{"formula": "K₅AgO₂Se", "sg": "No. 123", "case": "with the lattice vectors of K₅AgO₂Po", "xc": "r2SCAN", "remark": "doubtful", "hole mass (harmonic mean over directions) [m_e]": 2.417}
{"formula": "KCaSbBr₂Cl₄", "sg": "No. 5", "xc": "r2SCAN", "remark": "doubtful", "hole mass (harmonic mean over directions) [m_e]": 2.590}
{"formula": "C₅N₄", "sg": "No. 161", "case": "+3% (11-20) biaxial strain, out-of-plane dimension fixed", "xc": "rev-vdW-DF2", "remark": "doubtful", "hole mass (harmonic mean over directions) [m_e]": 3.127}
{"formula": "sodium disulfide", "sg": "No. 64", "xc": "HSE03", "remark": "doubtful", "hole mass (harmonic mean over directions) [m_e]": 1.517}